Simulation summary

crystal  space group  system  functional  remark  result
amorphous-phase Y$_{2}$Si$_{2}$O$_{7}$  -  reaction Si-O + H2O → Si-OH + H-O of one molecule with one Si-O bond, reaction at Si in 4-fold O coordination, cleaving a representative 1.66 Å bond to O that is linked to 1 Si and 2 Y at 99° and 126° to the cleaved bond  PBE0-D3(BJ) on r2SCAN+rVV10 geometries  barely checked against measurements; a learned potential made the glass; other bonds change too; probably about 0.2 eV too low, to judge by coupled cluster on molecules; the search is unsure in glasses with a metal; includes the molecule's move from another atom, where it may react more easily; a higher saddle may lie on the way  reaction barrier measured from the molecule's most stable state beside the bond 0.56 eV
monoclinic (P21/c) Hf$_{0.5}$Zr$_{0.5}$O$_{2}$ with Al on 12.5% and Ti on 6.25% of cation sites and compensating vacancies on 3.12% of O sites  -  σ = 0, single SQS configuration, Hf$_{13}$Zr$_{13}$Al$_{4}$Ti$_{2}$O$_{62}$  r2SCAN meta-GGA  not checked against measurements  one third of the trace of the optical dielectric tensor 4.58
tungstenite (tungsten disulfide)  P6$_{3}$/mmc  complex of a S vacancy and Cl at the S position (VS–ClS), 2H polytype, at the measured lattice, charge +1, atom: S with 3 W at 2.39 to 2.41 Å, 3.1 Å from the defect  r2SCAN meta-GGA  -  net Bader charge on S in the ground state -0.65 e; defect-induced change in the Bader charge on sulfur 0.03 e
gas-phase DEA reaction ZrCl$_{4}$(CO) + e⁻ → ZrCl$_{3}$(CO) + Cl⁻  -  -  PBE0-D3(BJ)//ωB97X-D3(BJ)  not checked against measurements  E$_{th}$ (thermochemical, 0 K) 0.80 eV